DFT results

| Crystal | Space group | Case | Theory | Remark | Result |
|---|---|---|---|---|---|
| HZO | #4 | point defect Znᵢ, ordered alloy, chemical potentials referenced to the elemental phases | HSE06 hybrid DFT | a lower state may be missing; not checked against measurements | formation energy with Fermi level in mid gap 2.88 eV; most stable charge with Fermi level in mid gap 2 e; formation energy with Fermi level at valence band top (charge +2) -2.87 eV; formation energy with Fermi level at valence band top (charge 0) 5.86 eV |
| YAG (YAG) | - | point defect Ge(Al), Wyckoff position 24d, 4 O neighbors, mean distance 1.77 Å, chemical potentials referenced to the elemental phases (Δμi = 0) | HSE06 hybrid DFT | not checked against measurements | formation energy with Fermi level in mid gap 3.50 eV; most stable charge with Fermi level in mid gap 1 e; formation energy with Fermi level at valence band top (charge +1) 0.36 eV; formation energy with Fermi level at valence band top (charge -1) 11.13 eV |
| gallium antimonide-I | - | point defect C(Ga), using elemental reference phases for the atomic chemical potentials | HSE06 hybrid DFT | an unsure finite-size correction; a lower state may be missing; not checked against measurements | formation energy with Fermi level in mid gap 4.72 eV; most stable charge with Fermi level in mid gap 1 e; formation energy with Fermi level at valence band top (charge +1) 4.28 eV; formation energy with Fermi level at valence band top (charge 0) 4.76 eV |
| bromellite (beryllium oxide) | - | point defect Zn(Be), using elemental reference phases for the atomic chemical potentials | r²SCAN with HSE06 band edges | not converged with the cell's size; not checked against measurements | formation energy with Fermi level in mid gap 3.77 eV; most stable charge with Fermi level in mid gap 0.00 e |
| alpha-tin monoxide | - | point defect Y(Sn), using elemental reference phases for the atomic chemical potentials | HSE06 hybrid DFT | an unsure finite-size correction; a hybrid suits this metal reservoir poorly; not checked against measurements | formation energy with Fermi level in mid gap -4.02 eV; most stable charge with Fermi level in mid gap 1 e; formation energy with Fermi level at valence band top (charge +1) -4.20 eV |
| trigonal tellurium | - | point defect Liᵢ, using elemental reference phases for the atomic chemical potentials | r²SCAN+rVV10 with HSE06 band edges | an unsure finite-size correction; a lower state may be missing; not checked against measurements | formation energy with Fermi level in mid gap -1.04 eV; most stable charge with Fermi level in mid gap 1 e |
| YAl₃N₄ | #8 | point defect Ruᵢ, ordered alloy, chemical potentials referenced to the elemental phases | rev-vdW-DF2 with HSE06 band edges | a lower state may be missing; the guest may have taken a host atom's site; not checked against measurements | formation energy with Fermi level in mid gap 3.81 eV; most stable charge with Fermi level in mid gap 2 e |
| 4H-SiC | P63mc | Sr on C's site, on the 2a site with 4 Si neighbours at a mean 1.89 Å, with the pure elements as reservoirs | HSE06 hybrid DFT | a lower state may be missing; not checked against measurements | formation energy with Fermi level in mid gap 10.96 eV; most stable charge with Fermi level in mid gap 2 e; formation energy with Fermi level at valence band top (charge +2) 7.82 eV; formation energy with Fermi level at valence band top (charge +1) 9.78 eV |
| anatase (titanium dioxide) | - | point defect Zn(Ti), using elemental reference phases for the atomic chemical potentials | rev-vdW-DF2 with HSE06 band edges | not checked against measurements | formation energy with Fermi level in mid gap 7.38 eV; most stable charge with Fermi level in mid gap -2 e |
| m-zirconia | - | point defect Ca(Zr), using elemental reference phases for the atomic chemical potentials | r²SCAN with HSE06 band edges | not checked against measurements | formation energy with Fermi level in mid gap 3.73 eV; most stable charge with Fermi level in mid gap -2 e |
| cubic boron phosphide | - | point defect Znᵢ, using elemental reference phases for the atomic chemical potentials | rev-vdW-DF2 with HSE06 band edges | a lower state may be missing; not checked against measurements | formation energy with Fermi level in mid gap 6.36 eV; most stable charge with Fermi level in mid gap 2 e |
| zinc-blende ZnSe | F-43m | Y on Zn's site, with the pure elements as reservoirs | r²SCAN with HSE06 band edges | not checked against measurements | formation energy with Fermi level in mid gap -1.86 eV; most stable charge with Fermi level in mid gap 1 e |
| sinoite (disilicon dinitride oxide) | - | point defect Al(Si), using elemental reference phases for the atomic chemical potentials | HSE06 hybrid DFT | a lower state may be missing; not checked against measurements | formation energy with Fermi level in mid gap -0.22 eV; most stable charge with Fermi level in mid gap -1 e; formation energy with Fermi level at valence band top (charge +1) 2.26 eV; formation energy with Fermi level at valence band top (charge 0) 2.33 eV; formation energy with Fermi level at valence band top (charge -1) 3.08 eV |
| magnesium oxide | #225 | point defect Ti(Mg), using elemental reference phases for the atomic chemical potentials | r²SCAN with HSE06 band edges | not checked against measurements | formation energy with Fermi level in mid gap -0.08 eV; most stable charge with Fermi level in mid gap 2 e |
| rhombohedral yttrium oxyfluoride | - | point defect Ru(Y), using elemental reference phases for the atomic chemical potentials | rev-vdW-DF2 with HSE06 band edges | not checked against measurements | formation energy with Fermi level in mid gap 10.25 eV; most stable charge with Fermi level in mid gap 0.00 e |
| cubic indium phosphide | #216 | point defect B(P), using elemental reference phases for the atomic chemical potentials | rev-vdW-DF2 with HSE06 band edges | not checked against measurements | formation energy with Fermi level in mid gap 2.91 eV; most stable charge with Fermi level in mid gap -2 e |
| h-BN | P6₃/mmc | zinc substitutional on boron, μ_i = μ_i(pure element) for every species | rev-vdW-DF2 with HSE06 band edges | not converged with the cell's size; not checked against measurements | formation energy with Fermi level in mid gap 6.13 eV; most stable charge with Fermi level in mid gap -1 e |
| hexagonal cadmium sulfide | - | point defect Ru(Cd), using elemental reference phases for the atomic chemical potentials | HSE06 hybrid DFT | a hybrid suits this metal reservoir poorly; not checked against measurements | formation energy with Fermi level in mid gap 2.40 eV; most stable charge with Fermi level in mid gap 0.00 e; formation energy with Fermi level at valence band top (charge +2) 0.67 eV; formation energy with Fermi level at valence band top (charge +1) 1.37 eV; formation energy with Fermi level at valence band top (charge 0) 2.40 eV |
| cubic BAs | F-43m | O on As's site, with the pure elements as reservoirs | r²SCAN with HSE06 band edges | not checked against measurements | formation energy with Fermi level in mid gap 0.81 eV; most stable charge with Fermi level in mid gap 0.00 e |
| ScAl₇N₈ | #8 | point defect P(N), ordered alloy, Wyckoff position 2a, coordinated by 4 Al at an average distance of 1.94 Å, chemical potentials referenced to the elemental phases | rev-vdW-DF2 with HSE06 band edges | not checked against measurements | formation energy with Fermi level in mid gap 3.26 eV; most stable charge with Fermi level in mid gap 0.00 e |
| 2H-aluminum nitride | - | point defect Ga(Al), using elemental reference phases for the atomic chemical potentials | HSE06 hybrid DFT | not checked against measurements | formation energy with Fermi level in mid gap 1.93 eV; most stable charge with Fermi level in mid gap 0.00 e; formation energy with Fermi level at valence band top (charge 0) 1.93 eV |
| In₃AlAs₄ | #215 | point defect C(As), ordered alloy, chemical potentials referenced to the elemental phases | r²SCAN+rVV10 with HSE06 band edges | not checked against measurements | formation energy with Fermi level in mid gap 2.97 eV; most stable charge with Fermi level in mid gap -1 e |
| monoclinic hafnium oxide | #14 | point defect Cuᵢ, using elemental reference phases for the atomic chemical potentials | HSE06 hybrid DFT | a lower state may be missing; not checked against measurements | formation energy with Fermi level in mid gap 2.53 eV; most stable charge with Fermi level in mid gap 1 e; formation energy with Fermi level at valence band top (charge +3) -3.30 eV; formation energy with Fermi level at valence band top (charge +2) -2.75 eV; formation energy with Fermi level at valence band top (charge +1) -0.31 eV; formation energy with Fermi level at valence band top (charge -1) 9.39 eV |
| zinc-blende aluminum arsenide | #216 | point defect F(As), using elemental reference phases for the atomic chemical potentials | rev-vdW-DF2 with HSE06 band edges | not checked against measurements | formation energy with Fermi level in mid gap -1.45 eV; most stable charge with Fermi level in mid gap 0.00 e |
| 2H-tungsten disulfide | #194 | point defect Nᵢ, using elemental reference phases for the atomic chemical potentials | HSE06 hybrid DFT | a lower state may be missing; not checked against measurements | formation energy with Fermi level in mid gap 3.00 eV; most stable charge with Fermi level in mid gap -1 e; formation energy with Fermi level at valence band top (charge 0) 3.13 eV; formation energy with Fermi level at valence band top (charge -1) 3.80 eV |
| WO3 | P21/c | interstitial B, with the pure elements as reservoirs | HSE06 hybrid DFT | a lower state may be missing; not checked against measurements | formation energy with Fermi level in mid gap -5.92 eV; most stable charge with Fermi level in mid gap 3 e; formation energy with Fermi level at valence band top (charge +3) -10.58 eV; formation energy with Fermi level at valence band top (charge +1) -5.45 eV |
| cubic strontium titanate | #221 | point defect Li(Sr), using elemental reference phases for the atomic chemical potentials | r²SCAN with HSE06 band edges | not checked against measurements | formation energy with Fermi level in mid gap 4.16 eV; most stable charge with Fermi level in mid gap -1 e |
| alpha-Si3N4 | P31c | Gd on Si's site, on the 6c site with 4 N neighbours at a mean 1.74 Å, with the pure elements as reservoirs | HSE06 hybrid DFT | the guest's 4f shell is frozen; not checked against measurements | formation energy with Fermi level in mid gap 2.08 eV; most stable charge with Fermi level in mid gap -1 e; formation energy with Fermi level at valence band top (charge +1) 1.47 eV; formation energy with Fermi level at valence band top (charge -1) 5.15 eV |
| boron carbide | #8 | point defect Cuᵢ, using elemental reference phases for the atomic chemical potentials | rev-vdW-DF2 with HSE06 band edges | a lower state may be missing; not checked against measurements | formation energy with Fermi level in mid gap 3.70 eV; most stable charge with Fermi level in mid gap 1 e |
| gamma-InSe | R3m | interstitial Ru, with the pure elements as reservoirs | HSE06 hybrid DFT | a lower state may be missing; a hybrid suits this metal reservoir poorly; not checked against measurements | formation energy with Fermi level in mid gap 1.55 eV; most stable charge with Fermi level in mid gap 0.00 e; formation energy with Fermi level at valence band top (charge +1) 1.37 eV; formation energy with Fermi level at valence band top (charge 0) 1.55 eV |
| diamond cubic Si | Fd-3m | interstitial Fe, with the pure elements as reservoirs | rev-vdW-DF2 with HSE06 band edges | a lower state may be missing; not checked against measurements | formation energy with Fermi level in mid gap 1.46 eV; most stable charge with Fermi level in mid gap 0.00 e |
| cuprous oxide | #224 | point defect Clᵢ, using elemental reference phases for the atomic chemical potentials | HSE06 hybrid DFT | a lower state may be missing; not checked against measurements | formation energy with Fermi level in mid gap 1.70 eV; most stable charge with Fermi level in mid gap -1 e; formation energy with Fermi level at valence band top (charge 0) 1.77 eV; formation energy with Fermi level at valence band top (charge -1) 2.72 eV |